Computed values

Compound	Space group	Functional	Remark	net magnetization [Bohr magnetons per atom]
Li4Ba3Bi4	Immm	r2SCAN+rVV10	-	0.00
Zr5As2Te4	No. 12	r2SCAN meta-GGA	the magnetic order is undecided	0.04
scheelite ThGeO4	-	r2SCAN meta-GGA	-	0.00
Y3ScO6	No. 146	r2SCAN+rVV10	-	0.00
SnSiO3	No. 13	r2SCAN+rVV10	-	0.00
SrSmCoO4	I4mm	r2SCAN+U	4f moments left out	0.00
CaZn2Ge2	No. 139	r2SCAN+rVV10	-	0.00
Tb3CuSnSe7	P63	r2SCAN+rVV10	4f moments left out	0.00
La2GaAs	Cmcm	r2SCAN meta-GGA	-	0.00
FeTiTe	No. 216	r2SCAN meta-GGA	-	0.00
Sc2TiPt3	No. 123	revTPSS	-	0.00
Y2In3	Fdd2	r2SCAN meta-GGA	-	0.00
half-Heusler ZrPtSn	-	r2SCAN+rVV10	-	0.00
Ni2V4O9	No. 1	r2SCAN+U	-	0.13
MgZrNb2O8	No. 3	r2SCAN meta-GGA	-	0.00
Sr2Zn2Al	No. 71	r2SCAN meta-GGA	-	0.00
ordered Mg0.75Zn0.25O	No. 139	r2SCAN meta-GGA	-	0.00
Ba8Bi4O3	No. 5	r2SCAN+rVV10	-	0.00
metacinnabar (HgS)	-	r2SCAN meta-GGA	-	0.00
ScRu2B3	Cmcm	DFT (PBEsol)	-	0.00
Ti7NbN8	Fm-3m	r2SCAN+rVV10	-	0.00
BaAu10Pb	No. 141	r2SCAN meta-GGA	-	0.00
zinc-blende CaO	-	HSE06 hybrid DFT	-	0.00
SrGa2O4	No. 14	HSE06 hybrid DFT	-	0.00